DFT results

Experiment gives TaC (phase not stated) a mean surface energy of 1.29 J/m² (1373 K). DFT (PBEsol) predicts that the (11-20) WC-type tantalum carbide surface (6.0 Å film) has a surface energy of 2.8 J/m².
SCAN gives the (111) calcium chloride surface [No. 225] (3.8 Å film) (remark: doubtful: it includes the strain energy of another functional's geometry) a surface energy of 0.2 J/m².
PET-OMAD-S (machine-learned potential) predicts that the (11-20) thallium bismuth sulfide surface [No. 166] (4.1 Å film) has a surface energy of 0.3 J/m².
DFT (PBE) gives the (11-20) As2 Ga2 In1 P1 surface [No. 156] (4.1 Å film) a surface energy of 0.4 J/m².
MACE-MPA-0 (machine-learned potential) predicts that the (11-20) Fe1 Mn1 Te2 surface [No. 164] (6.2 Å film) has a surface energy of 0.5 J/m².
PET-MAD-S 1.6 (machine-learned potential) gives the (11-20) Al1 C1 Ta1 Ti1 surface [No. 160] (6.1 Å film) a surface energy of 2.8 J/m².
DFT (PBEsol) gives the (010) Pd1 Si2 Ti1 surface [No. 26] (9.5 Å film) a surface energy of 1.5 J/m².
DFT (PBEsol) predicts that the (11-20) ordered ZnSe0.5Te0.5 surface [No. 156] (4.1 Å film) has a surface energy of 0.3 J/m².
PET-OMat-S (machine-learned potential) predicts that the (100) Co1 Ru3 surface [No. 44] (5.3 Å film) has a surface energy of 2.9 J/m².
optB88-vdW predicts that the (010) surface of WMoC [Pna21] (9.1 Å film) (remark: doubtful: it includes the strain energy of another functional's geometry) has a surface energy of 3.2 J/m².
DFT (PBEsol) gives the (001) surface of PtGa [P213] (7.5 Å film) (remark: doubtful: it includes the strain energy of another functional's geometry) a surface energy of 1.3 J/m².
DFT (PBE) predicts that the (001) CrB-type ZrNi surface (12.2 Å film) has a surface energy of 1.9 J/m².
r2SCAN+D3(BJ) gives the (11-20) lithium arsenide surface [No. 191] (6.8 Å film) (remark: doubtful: it includes the strain energy of another functional's geometry) a surface energy of 0.7 J/m².
DFT (PBEsol) gives the (001) MnP-type palladium monosilicide surface (6.1 Å film) a surface energy of 1.8 J/m².
DFT (PBE) gives the (111) surface of RuAg2 [Fm-3m] (10.8 Å film) a surface energy of 0.8 J/m².
DFT (PBE) gives the (110) zinc-blende ZnO surface (9.8 Å film) a surface energy of 0.9 J/m².
DFT (PBEsol) predicts that the (11-20) Cl1 Cr2 N1 surface [No. 156] (6.3 Å film) (remark: doubtful) has a surface energy of 1.1 J/m².
DFT-LDA predicts that the (11-20) Mg1 Se3 Zn2 surface [No. 156] (4.1 Å film) (remark: doubtful: it includes the strain energy of another functional's geometry) has a surface energy of 0.4 J/m².
PW91 predicts that the (100) Si2 Ta1 Ti1 surface [No. 65] (3.6 Å film) (remark: doubtful: it includes the strain energy of another functional's geometry) has a surface energy of 2.0 J/m².
DFT (PBE) predicts that the (010) surface of PtNiGe2 [Pmn21] (16.7 Å film) has a surface energy of 1.5 J/m².
WC gives the (11-20) C2 Ge1 Pb3 surface [No. 156] (5.9 Å film) (remark: doubtful: it includes the strain energy of another functional's geometry) a surface energy of 0.1 J/m².
DFT (PBEsol) gives the (100) ordered Ga0.8Al0.2As surface [No. 44] (6.0 Å film) a surface energy of 0.8 J/m².
MACE-MPA-0 (machine-learned potential) gives the (110) Cr1 N2 Zr1 surface [No. 123] (4.4 Å film) a surface energy of 1.1 J/m².
In experiments on K (bcc, Im-3m), the mean surface energy is 0.149 J/m². r2SCAN meta-GGA predicts that the (110) surface of K [Im-3m] (7.5 Å film) (remark: doubtful: it includes the strain energy of another functional's geometry) has a surface energy of 0.1 J/m².